Computed values

With r2SCAN+rVV10, we obtain for Sn3Li2S4 (R-3m) a net moment of 0.00 μB/atom. With r2SCAN, we obtain for W2BaO7 (P2_1/c) a density of 6.97 g/cm³, an energy above competing phases of 49 meV/atom and a cohesive energy of 6.39 eV/atom. With r2SCAN+U, we obtain for o-MnErO3 a density of 8.07 g/cm³ and an energy above competing phases of 20 meV/atom. As measured, MnErO3 (hexagonal, P63cm) has a density of 7.282 g/cm³ (X-ray diffraction). With r2SCAN, we obtain for NiCo6Cr3H10 (C2/m) a largest atomic moment of 2.42 μB, a magnetisation of 0.00 T and a size of the spin polarisation at Fermi level of 0.00 %. Calculations on WRu2O6 (P2_1/c) with r2SCAN yield an energy above competing phases of 22 meV/atom and a states at Fermi level of 0.13 per eV per atom. With HSE06, we obtain for RuSnYO6 (P-31c) a calculated least direct gap of 2.62 eV. With r2SCAN+rVV10, we obtain for PdGeSb2S6 (C2) a volume of 27.5 Å³/atom. With r2SCANh, we obtain for MgB2C2 (Pnnm) a calculated least direct gap of 2.64 eV, a density of 2.54 g/cm³ and an energy above competing phases of -126 meV/atom. With HSE06, we obtain for ScYS3 (Pnma) a calculated band gap of 2.76 eV. With r2SCAN, we obtain for CrTiN2 (R-3m) an energy of formation of -1.37 eV/atom. Calculations on Sr2ZrSe4 (Cmmm) with r2SCAN yield a net moment of 0.00 μB/atom. Calculations on RhHfO5B (Cc) with r2SCAN yield a calculated least direct gap of 1.93 eV. With HSE06, we obtain for Ba2Ag(PO4)2 (C2/m) a calculated least direct gap of 2.29 eV. With r2SCAN, we obtain for RuAlO3 (Pc) a volume of 9.6 Å³/atom. Calculations on the (1 1 -2) facet of MoFeBiSbO7 (Cc) with r2SCAN+rVV10 yield a surface energy of 0.70 J/m2. Calculations on Ti4MgNa4Te9 (P3m1) with r2SCAN yield a density of 4.84 g/cm³, an energy above competing phases of 22 meV/atom, a cohesive energy of 3.48 eV/atom and a states at Fermi level of 0.26 per eV per atom. With r2SCAN+rVV10, we obtain for Ti5As2 (P2_1/m) a density of 5.75 g/cm³, an energy above competing phases of 1 meV/atom, a cohesive energy of 5.23 eV/atom and a states at Fermi level of 0.74 per eV per atom. With r2SCAN, we obtain for the (110) surface of TiV2C (P4/nmm) a work function of 4.24 eV. With HSE06, we obtain for Be8SiC5 (I-4m2) a calculated least direct gap of 2.06 eV. Calculations on Cu5ThSb3 (P2_1/m) with r2SCAN+rVV10 yield a volume of 18.9 Å³/atom. With r2SCAN+rVV10, we obtain for LaHfSbO5 (C2221) (no spin) a density of 7.27 g/cm³ and a cohesive energy of 6.52 eV/atom. Calculations on K5Hg3Sn2Bi (Cmc21) with HSE06 with spin-orbit coupling yield a calculated band gap of 0.30 eV. Calculations on CaMnGe (P4/nmm) with r2SCAN yield a density of 4.34 g/cm³, an energy above competing phases of -93 meV/atom and a cohesive energy of 3.68 eV/atom. Calculations on BaNiTe3 (C2/m) with r2SCAN yield a volume of 31.1 Å³/atom.